At the DFT-HSE06 level, Mg3Be8Al6GeSiN16 (No. 156) shows a minimum vertical separation between the two lowest conduction bands near the CBM (HSE06, up to 5 eV) of 0.14 eV.
At the r2SCAN+rVV10 level, Ba2Ir9Al9 (P4/nmm) shows a ΔH_f of -0.89 eV/atom.
According to DFT-HSE06, Mg2RhAuSb2 (No. 122) has a calculated bandgap of 0.00 eV.
At the r2SCAN+rVV10 level, the (010) surface of RbPaBr6 (R-3m) shows a depth of the conduction band minimum below the vacuum level in semilocal DFT of 5.20 eV and an ionisation potential from a semi-local functional of 7.18 eV.
According to a fit to the RPA's screening (on r2SCAN's bands), K2Ba3Mg2H12 (R-3m) has an inverse screening length of 1.17 Å⁻¹.
At the DFT-r2SCAN level, BaAgScSeS2 (No. 11) shows a rigidity modulus of 28 GPa and an E-modulus of 73 GPa.
According to r2SCAN+rVV10, Cs3AsO3 (P213) has a calculated density of 4.91 g/cm³, an E_hull (compound itself excluded from the hull) of -33 meV/atom and a cohesive energy of 3.74 eV/atom.
At the DFT-r2SCAN level, NaBe2BO4 (No. 121) shows a rigidity modulus of 104 GPa and an E-modulus of 263 GPa.